Calculated properties

1. antiperovskite La3AlN (space group Pm-3m): PET-OMAD-S (machine-learned potential) volume 26 Å^3/atom